Simulation summary

formula & space group & system & theory & remark & result \\
\hline
Nb3Ir & Pm-3n & - & MS0 & - & N(E) within ~0.4 eV of EF 0.712 states/eV per atom \\
trigonal Cd2HgSe2Te & P3m1, trigonal & S_Te, site fraction 1/4 & GGA-PBEsol & - & substitution energy E_sub -0.3 eV \\
monoclinic Pd5Ag2(001) & C2/c, monoclinic & film 10.7 angstroms in thickness & HSE & - & electron work function 4.7 eV \\
SrCoRuGe2 & I-4m2 & (100) surface, 4.1 Å film & GGA-PBEsol & doubtful: this method may have relaxed the cell to another structure than the given one & max. atomic spin moment ms 1.083 Bohr magnetons \\
orthorhombic In3Al2N2P3 & Imm2, orthorhombic & - & r²SCAN+D3(BJ) & - & average volume per atom 19 Å³/atom \\
tetragonal ZrMnGe2(101) & P4/nmm, tetragonal & film 10.4 angstroms in thickness & HISS & - & computed band gap 0.0 eV \\
triclinic SnGe5 & P1, triclinic & Si_Sn (site 2 of 2), site fraction 1/6 & GGA-PBEsol & - & N(E) within ~0.4 eV of EF 0.060 states/eV per atom \\
tetragonal La12InSn3 & P4/mmm, tetragonal & As_Sn (site 1 of 2), site fraction 1/6 & r²SCAN & - & cell parameter a 5.028 Å; length of lattice vector c 20.10 Å; average of the 12 shortest interatomic distances from the doping site 3.471 Å; relative change in volume per atom -1.525 % \\
monoclinic ordered Sn0.1875Si0.8125 & Pm, monoclinic & Bi_Sn (site 2 of 3), site fraction 1/6 & GGA-PBEsol & - & substitution energy E_sub 0.8 eV \\
Hf10In3Sb3 & P-62m & neutral C interstitial, 32-atom cell, from the pure elements & GGA-PBEsol & - & energy of formation -2.7 eV \\
monoclinic V3Co7(100) & C2/m, monoclinic & film 6.2 angstroms in thickness & DFT-LDA & doubtful & computed band gap 0.0 eV \\
tetragonal Ti5IrGa2 & I4/mmm, tetragonal & - & r²SCAN+D3(BJ) & - & E_form -0.6 eV per atom \\
monoclinic MgZr3Pt2PdAl2 & Cm, monoclinic & Mg_Pt[0], 27-atom host supercell & GGA-PBEsol & - & N(E) within ~0.4 eV of EF 0.562 states/eV per atom \\
tetragonal YAu2Ga2(100) & I4/mmm, tetragonal & film 7.9 angstroms in thickness & optB86b-vdW & - & N(E) within ~0.2 eV of EF 0.602 states/eV per atom \\
hexagonal Sc3Rh2In3 & P-62m, hexagonal & - & HSE & - & N(E) within ~0.4 eV of EF 0.474 states/eV per atom \\
orthorhombic KTl & Cmce, orthorhombic & V_Tl[0] (10-fold site), 24-atom host supercell & GGA-PBEsol & - & computed energy separation between the highest filled and lowest empty states 0.000 eV \\